Simulation summary

1. ScMnGe [No. 129], (001) slab, 6.7 Å film: DFT-r2SCAN (remark: doubtful) E_surf 1.01 J/m2
2. TiCoSi4 [No. 166], (11-20) slab, 3.6 Å film: SevenNet-l3i5 (machine-learned potential) E_surf 1.57 J/m2
3. RbAu2PSe4 [No. 23], (010) slab, 16.0 Å film: DFT-HSE06 E_surf 0.07 J/m2
4. NbIr [P4/mmm], (101) surface, 11.4 Å film: r2SCAN+SOC (remark: doubtful: it includes the strain energy of another functional's geometry) E_surf 2.28 J/m2